Q: What does HSE06 give for HfNbC2 in R-3m?
A: The electronic DOS in a window of about ±0.2 eV centered on the Fermi energy is 0.269 states/eV per atom and the average v_F is 7.550 10⁵ m/s.

Task: estimate the LDA result for HfMoSi2C4 in P3m1, #156.
Answer: electronic DOS in a window of about ±0.2 eV centered on the Fermi energy 0.289 states/eV per atom

Task: estimate the HSE03 result for Ta8Hg in I4/mmm, #139.
Answer: electronic DOS in a window of about ±0.2 eV centered on the Fermi energy 0.656 states/eV per atom

Q: What does HSE06 give for MnRu2As in Fm-3m, #225?
A: The electronic DOS in a window of about ±0.2 eV centered on the Fermi energy is 0.405 states/eV per atom, the spin polarization near the Fermi level is 85.28 %, the G_VRH is 92.58 GPa, the polycrystalline Young's modulus (Hill) is 244.4 GPa, the stiffness matrix element C11 is 389.5 GPa and the stiffness matrix element C12 is 145.3 GPa.

Q: What does GW (G0W0 from PBEsol) give for 1T-TaS2 in P-3m1?
A: The electronic DOS in a window of about ±0.2 eV centered on the Fermi energy is 0.478 states/eV per atom and the average v_F is 5.499 10⁵ m/s.

Task: estimate the r²SCAN result for TiMo2Mn in F-43m, #216.
Answer: electronic DOS in a window of about ±0.2 eV centered on the Fermi energy 0.749 states/eV per atom and average v_F 3.963 10⁵ m/s

Q: What does r²SCAN give for Ta4Nb3 in I4/mmm, #139?
A: The electronic DOS in a window of about ±0.2 eV centered on the Fermi energy is 1.350 states/eV per atom, the G_VRH is 50.78 GPa, the polycrystalline Young's modulus (Hill) is 139.9 GPa, the stiffness matrix element C11 is 265.5 GPa, the stiffness matrix element C12 is 150.9 GPa and the stiffness matrix element C13 is 155.8 GPa.

Task: estimate the PBEsol+SOC result for YIrSi3 in I4mm, #107.
Answer: electronic DOS in a window of about ±0.2 eV centered on the Fermi energy 0.275 states/eV per atom

Q: What does HSE06 give for TiAlSe in P4/nmm, #129?
A: The electronic DOS in a window of about ±0.2 eV centered on the Fermi energy is 0.505 states/eV per atom, the stiffness matrix element C11 is 113.2 GPa, the stiffness matrix element C12 is 157.2 GPa, the stiffness matrix element C13 is 59.20 GPa, the stiffness matrix element C33 is 190.0 GPa and the stiffness matrix element C44 is 53.13 GPa.

Task: estimate the r²SCAN+SOC result for PtTiTe3S in P3m1, #156.
Answer: electronic DOS in a window of about ±0.2 eV centered on the Fermi energy 0.559 states/eV per atom, max. atomic spin moment m_s 0.278 μB and maximum absolute m_orb over all atomic sites 0.006 μB

Q: What does PBEsol give for TiCo2Pt in P4/mmm, #123 (-2.25% biaxial strain in the (001) plane, other dimensions held) (remark: doubtful: the cells may be in different spin or electronic states, so their differences needn't come from the stated change)?
A: The electronic DOS in a window of about ±0.2 eV centered on the Fermi energy is 0.813 states/eV per atom, the average v_F is 3.112 10⁵ m/s, the max. atomic spin moment m_s is 0.000 μB, the E(ε) − E(0) is 10.96 meV atom⁻¹ and the mean in-plane stress σ_∥ (positive = tensile) is -11.90 GPa.

Q: What does HSE06 give for NbMoAgAl5 in Pmm2, #25?
A: The electronic DOS in a window of about ±0.2 eV centered on the Fermi energy is 0.258 states/eV per atom.

Q: What does r²SCAN give for CuO in P4_2/mmc, #131 (+3% biaxial strain in the (100) plane)?
A: The electronic DOS in a window of about ±0.2 eV centered on the Fermi energy is 0.568 states/eV per atom, the average v_F is 2.862 10⁵ m/s, the E(ε) − E(0) is 19.08 meV atom⁻¹ and the mean in-plane stress σ_∥ (positive = tensile) is 9.180 GPa.

Q: What does SCAN+rVV10 give for B4AlN2As3 in R3m?
A: The electronic DOS in a window of about ±0.2 eV centered on the Fermi energy is 0.037 states/eV per atom.

Q: What does GFN1-xTB (tight binding) give for Si2Ge3C in Imm2, #44 (at 20 GPa)?
A: The electronic DOS in a window of about ±0.2 eV centered on the Fermi energy is 0.065 states/eV per atom.

Q: What does r²SCAN give for CdPb3Te4 in Pmm2 (on the lattice of CdHg3Te4)?
A: The electronic DOS in a window of about ±0.2 eV centered on the Fermi energy is 0.321 states/eV per atom.

Task: estimate the WC result for Ti3MoIr2 in Cmmm, #65.
Answer: electronic DOS in a window of about ±0.2 eV centered on the Fermi energy 0.437 states/eV per atom

Task: estimate the PBEsol+SOC result for RhNiCu in P4mm, #99.
Answer: electronic DOS in a window of about ±0.2 eV centered on the Fermi energy 1.391 states/eV per atom, max. atomic spin moment m_s 0.600 μB and maximum absolute m_orb over all atomic sites 0.049 μB

Task: estimate the LDA+U result for Ti2CCl2 MXene.
Answer: electronic DOS in a window of about ±0.2 eV centered on the Fermi energy 0.336 states/eV per atom

Q: What does LDA give for Au7Zn in Fm-3m, #225?
A: The electronic DOS in a window of about ±0.2 eV centered on the Fermi energy is 0.324 states/eV per atom.

Task: estimate the PBEsol result for Ti3Ir in Immm, #71.
Answer: electronic DOS in a window of about ±0.2 eV centered on the Fermi energy 1.042 states/eV per atom, average v_F 2.797 10⁵ m/s, G_VRH 82.38 GPa, polycrystalline Young's modulus (Hill) 213.5 GPa, Poisson's ratio from the Hill-averaged bulk and shear moduli 0.296 and longitudinal wave velocity of the polycrystalline aggregate 5.558 km s⁻¹

Task: estimate the rev-vdW-DF2 result for Y2ZnAl in Amm2, #38.
Answer: electronic DOS in a window of about ±0.2 eV centered on the Fermi energy 1.106 states/eV per atom and average v_F 2.398 10⁵ m/s

Task: estimate the HSE06 result for TiNiIn in P6_3/mmc, #194.
Answer: electronic DOS in a window of about ±0.2 eV centered on the Fermi energy 0.486 states/eV per atom

Q: What does r²SCAN give for ScNbP2 in R-3m, #166?
A: The electronic DOS in a window of about ±0.2 eV centered on the Fermi energy is 0.370 states/eV per atom and the average v_F is 4.938 10⁵ m/s.

Task: estimate the optB88-vdW result for VPt in P4/mmm (-1% uniaxial strain along [001]).
Answer: electronic DOS in a window of about ±0.2 eV centered on the Fermi energy 0.745 states/eV per atom, average v_F 4.316 10⁵ m/s, E(ε) − E(0) 1.640 meV atom⁻¹ and uniaxial stress (+ tensile, − compressive) -3.370 GPa

Q: What does PBEsol give for Zn4Te3O in P-43m (remark: doubtful)?
A: The electronic DOS in a window of about ±0.2 eV centered on the Fermi energy is 0.276 states/eV per atom.

Q: What does rMS-RPBEl give for TaNbMo2 in P4/mmm?
A: The electronic DOS in a window of about ±0.2 eV centered on the Fermi energy is 0.621 states/eV per atom and the average v_F is 6.978 10⁵ m/s.

Task: estimate the r²SCAN result for CaLaPt2Zn2 in P-3m1 (remark: doubtful).
Answer: electronic DOS in a window of about ±0.2 eV centered on the Fermi energy 0.530 states/eV per atom

Task: estimate the PBEsol result for V in Pm-3n.
Answer: electronic DOS in a window of about ±0.2 eV centered on the Fermi energy 1.321 states/eV per atom, G_VRH 35.27 GPa, polycrystalline Young's modulus (Hill) 99.85 GPa, energy relative to bcc 51.17 meV atom⁻¹, Poisson's ratio from the Hill-averaged bulk and shear moduli 0.415 and longitudinal wave velocity of the polycrystalline aggregate 6.173 km s⁻¹
Experiment gives V (Im-3m) a shear modulus of 46.4 GPa. Experiment gives V (bcc, Im-3m) a Young's modulus of 131 GPa (298 K), a Poisson's ratio of 0.35 (commercial purity) and a longitudinal speed of sound of 6015 m/s, or 6.015 km/s (polycrystal).

Task: estimate the r²SCAN result for CSi3 in Pmmn, #59.
Answer: electronic DOS in a window of about ±0.2 eV centered on the Fermi energy 0.051 states/eV per atom

Q: What does HSE06 give for CaZn2Si2 in P6_3/mmc, #194 (remark: doubtful)?
A: The electronic DOS in a window of about ±0.2 eV centered on the Fermi energy is 0.364 states/eV per atom.

Task: estimate the r²SCAN result for Rh3AgGa2 in P2/m, #10.
Answer: electronic DOS in a window of about ±0.2 eV centered on the Fermi energy 0.515 states/eV per atom